Simulation summary

Crystal & Case & Functional & Remark & Initial-state ΔBE(In 1s) vs. the In mean in the defect-free film [eV] & Initial-state ΔBE(In 1s) vs. the same atom without the defect [eV] \\
\hline
amorphous InGaZnO4 & In atom (with a share of the trapped electrons; neighbours O at 2.06, 2.10, 2.20 and 2.35 Å; nearest metal Ga at 2.63 Å; 2.16 Å from the defect) at an O vacancy (charge 0; the missing O was bonded to 1 In and 2 Ga; nearest metals Ga at 1.9 Å, In at 2.2 Å, Ga at 3.0 Å, In at 3.0 Å and Zn at 3.5 Å) & r2SCAN & not checked against measurements; a learned potential made the glass; includes a lasting rearrangement of the glass; with the core hole its sign may differ & 0.00 & -0.25 \\